dissociation of adsorbed CH2CHCH2 into adsorbed CH2CHCH and H on Ru(0001) / harmonic transition-state theory on optB88-vdW//rev-vdW-DF2 (remark: the same calculation in rev-vdW-DF2 missed its lab check on barriers) / log₁₀ of the forward rate constant k_f (s⁻¹) at 200 °C 10.0 / log₁₀ of the forward rate constant k_f (s⁻¹) at 300 °C 10.5 / log₁₀ of the forward rate constant k_f (s⁻¹) at 400 °C 10.9 / log₁₀(k_−1/s⁻¹), reverse step, per site with θ = 1 for each reacting adsorbate, T = 300 °C 7.7
AlClF2(a) → AlClF(a) + F(a) on NiAl(110)-Al/Ni / harmonic transition-state theory on optB88-vdW//rev-vdW-DF2 (remark: the same calculation in rev-vdW-DF2 missed its lab check on barriers) / log₁₀ of the forward rate constant k_f (s⁻¹) at 200 °C 5.1 / log₁₀ of the forward rate constant k_f (s⁻¹) at 300 °C 6.5 / log₁₀ of the forward rate constant k_f (s⁻¹) at 400 °C 7.6 / log₁₀(k_−1/s⁻¹), reverse step, per site with θ = 1 for each reacting adsorbate, T = 300 °C 11.5 / log₁₀ of the surface reaction probability per collision from the gas phase at 300 °C 0.0
Ti(NH)I2(a) → Ti(NH)I(a) + I(a) on TiN(100)-N/Ti / harmonic transition-state theory on r2SCAN+rVV10//rev-vdW-DF2 (remark: the same calculation in rev-vdW-DF2 missed its lab check on barriers; no saddle was found on the path) / log₁₀ of the forward rate constant k_f (s⁻¹) at 200 °C 5.6 / log₁₀ of the forward rate constant k_f (s⁻¹) at 300 °C 7.1 / log₁₀ of the forward rate constant k_f (s⁻¹) at 400 °C 8.1 / log₁₀(k_−1/s⁻¹), reverse step, per site with θ = 1 for each reacting adsorbate, T = 300 °C 12.7
the reaction CCHCHCHC* → CHCHCHC* + C* on Ru/Si-terminated CsCl-type RuSi(110) / harmonic transition-state theory on RPBE//rev-vdW-DF2 / log₁₀ of the forward rate constant k_f (s⁻¹) at 200 °C -5.2 / log₁₀ of the forward rate constant k_f (s⁻¹) at 300 °C -2.0 / log₁₀ of the forward rate constant k_f (s⁻¹) at 400 °C 0.2 / log₁₀(k_−1/s⁻¹), reverse step, per site with θ = 1 for each reacting adsorbate, T = 300 °C 7.5
the reaction Rh(acac)2* → Rh(acac)* + acac* on Si-terminated MnP-type RhSi(011) (axes b < a < c), acac: acetylacetonate / harmonic transition-state theory on RPBE//rev-vdW-DF2 / log₁₀ of the forward rate constant k_f (s⁻¹) at 200 °C 8.9 / log₁₀ of the forward rate constant k_f (s⁻¹) at 300 °C 9.5 / log₁₀ of the forward rate constant k_f (s⁻¹) at 400 °C 10.0 / log₁₀(k_−1/s⁻¹), reverse step, per site with θ = 1 for each reacting adsorbate, T = 300 °C 10.5
C2H5(a) → C2H4(a) + H(a) on NiSi(111)-Ni/Si / harmonic transition-state theory on optB88-vdW//rev-vdW-DF2 (remark: the same calculation in rev-vdW-DF2 missed its lab check on barriers) / log₁₀ of the forward rate constant k_f (s⁻¹) at 200 °C -3.7 / log₁₀ of the forward rate constant k_f (s⁻¹) at 300 °C -1.0 / log₁₀ of the forward rate constant k_f (s⁻¹) at 400 °C 1.0 / log₁₀(k_−1/s⁻¹), reverse step, per site with θ = 1 for each reacting adsorbate, T = 300 °C -2.3
SiBrCl3(ads) → SiBrCl2(ads) + Cl(ads) on Si-terminated Mo5Si3(110) / harmonic transition-state theory on RPBE//rev-vdW-DF2 (remark: the reactant is unbound in this method, so this means little) / log₁₀ of the forward rate constant k_f (s⁻¹) at 200 °C 3.9 / log₁₀ of the forward rate constant k_f (s⁻¹) at 300 °C 5.4 / log₁₀ of the forward rate constant k_f (s⁻¹) at 400 °C 6.4
AlBrCl* → AlCl* + Br* step on the Al-terminated γ-TiAl(110) slab / harmonic transition-state theory on optB88-vdW//rev-vdW-DF2 (remark: the same calculation in rev-vdW-DF2 missed its lab check on barriers) / log₁₀ of the forward rate constant k_f (s⁻¹) at 200 °C 9.8 / log₁₀ of the forward rate constant k_f (s⁻¹) at 300 °C 10.3 / log₁₀ of the forward rate constant k_f (s⁻¹) at 400 °C 10.6 / log₁₀(k_−1/s⁻¹), reverse step, per site with θ = 1 for each reacting adsorbate, T = 300 °C 11.5
the reaction Me-amd* + O* → CH3NC(CH3)NCH2* + OH* on Ir(111), Me-amd: N,N'-dimethylacetamidinate / harmonic transition-state theory on r2SCAN+rVV10//rev-vdW-DF2 (remark: the same calculation in rev-vdW-DF2 missed its lab check on barriers) / log10 of the forward reaction rate per site in s⁻¹ at unit coverages and 200 °C -0.5 / log10 of the forward reaction rate per site in s⁻¹ at unit coverages and 300 °C 1.8 / log10 of the forward reaction rate per site in s⁻¹ at unit coverages and 400 °C 3.4 / log₁₀(k_−1/s⁻¹), reverse step, per site with θ = 1 for each reacting adsorbate, T = 300 °C 0.3
SiCl(ads) + H(ads) → HCl(ads) + Si(ads) on Co/Si-terminated CoSi(100) / harmonic transition-state theory on r2SCAN+rVV10//rev-vdW-DF2 (remark: the same calculation in rev-vdW-DF2 missed its lab check on barriers; the slab's lower magnetic state isn't used) / log10 of the forward reaction rate per site in s⁻¹ at unit coverages and 200 °C 1.8 / log10 of the forward reaction rate per site in s⁻¹ at unit coverages and 300 °C 3.8 / log10 of the forward reaction rate per site in s⁻¹ at unit coverages and 400 °C 5.2 / log₁₀(k_−1/s⁻¹), reverse step, per site with θ = 1 for each reacting adsorbate, T = 300 °C 11.4
surface reaction between MoOCl3* and Si(CH3)3* giving MoOCl2* and SiCl(CH3)3* on molybdenum (110) / harmonic transition-state theory on RPBE//rev-vdW-DF2 (remark: only an estimate, as no saddle converged) / log10 of the forward reaction rate per site in s⁻¹ at unit coverages and 200 °C -10.4 / log10 of the forward reaction rate per site in s⁻¹ at unit coverages and 300 °C -6.4 / log10 of the forward reaction rate per site in s⁻¹ at unit coverages and 400 °C -3.6 / log₁₀(k_−1/s⁻¹), reverse step, per site with θ = 1 for each reacting adsorbate, T = 300 °C -3.7
reaction Co(Cp)* → Co* + (Cp)* on Co/Si-terminated CoSi2(110) / harmonic transition-state theory on RPBE//rev-vdW-DF2 / log₁₀ of the forward rate constant k_f (s⁻¹) at 200 °C 12.1 / log₁₀ of the forward rate constant k_f (s⁻¹) at 300 °C 12.4 / log₁₀ of the forward rate constant k_f (s⁻¹) at 400 °C 12.7 / log₁₀(k_−1/s⁻¹), reverse step, per site with θ = 1 for each reacting adsorbate, T = 300 °C 8.8
AlH(CH3)2Cl* + TiCl3* -> Al(CH3)2Cl* + TiHCl3* on Al-terminated Al3Ti (110) / harmonic transition-state theory on optB88-vdW//rev-vdW-DF2 (remark: the same calculation in rev-vdW-DF2 missed its lab check on barriers; further bonds break past the saddle) / log10 of the forward reaction rate per site in s⁻¹ at unit coverages and 200 °C 6.3 / log10 of the forward reaction rate per site in s⁻¹ at unit coverages and 300 °C 7.5 / log10 of the forward reaction rate per site in s⁻¹ at unit coverages and 400 °C 8.4
reaction Al(CH3)2* + CuCl* → Al(CH3)2Cl* + Cu* on Cu(111) / harmonic transition-state theory on r2SCAN+rVV10//rev-vdW-DF2 (remark: the same calculation in rev-vdW-DF2 missed its lab check on barriers; the path may rise further; a lower minimum lies just before the saddle; only an estimate, as no saddle converged) / log10 of the forward reaction rate per site in s⁻¹ at unit coverages and 200 °C 12.6 / log10 of the forward reaction rate per site in s⁻¹ at unit coverages and 300 °C 12.5 / log10 of the forward reaction rate per site in s⁻¹ at unit coverages and 400 °C 12.5
C2H2(ads) → CHC(ads) + H(ads) on Si-terminated TaSi2(10-12) / harmonic transition-state theory on r2SCAN+rVV10//rev-vdW-DF2 (remark: the same calculation in rev-vdW-DF2 missed its lab check on barriers) / log₁₀ of the forward rate constant k_f (s⁻¹) at 200 °C 4.1 / log₁₀ of the forward rate constant k_f (s⁻¹) at 300 °C 5.7 / log₁₀ of the forward rate constant k_f (s⁻¹) at 400 °C 6.8 / log₁₀(k_−1/s⁻¹), reverse step, per site with θ = 1 for each reacting adsorbate, T = 300 °C 3.7 / log₁₀ of the surface reaction probability per collision from the gas phase at 300 °C 0.0
the reaction CH2C(CH)O* → CH2CCH* + O* on Si-terminated NiSi2(111) / harmonic transition-state theory on optB88-vdW//rev-vdW-DF2 (remark: the same calculation in rev-vdW-DF2 missed its lab check on barriers) / log₁₀ of the forward rate constant k_f (s⁻¹) at 200 °C 2.6 / log₁₀ of the forward rate constant k_f (s⁻¹) at 300 °C 4.5 / log₁₀ of the forward rate constant k_f (s⁻¹) at 400 °C 6.0 / log₁₀(k_−1/s⁻¹), reverse step, per site with θ = 1 for each reacting adsorbate, T = 300 °C 6.4